Simulation summary

[G0W0 from r²SCAN, plus r²SCAN's shift by spin-orbit coupling] Ba2B6O9(OH)4 [P21], on the r2SCAN structure: calculated energy band gap = 8.7 eV
[LDA] B1 INa: longitudinal acoustic velocity (vL) = 2.94 km/s, S-wave velocity VS = 1.63 km/s, ΘD = 170 K; vs expt.: longitudinal speed of sound = 2.731 km/s (NaCl structure, polycrystal, derived from elastic constants and density, VRH average), transverse speed of sound = 1.518 km/s (NaCl structure, polycrystal, derived from elastic constants and density, VRH average), Debye temperature = 167 K (NaCl structure, 298 K, from elastic constants, from room-temperature elastic constants)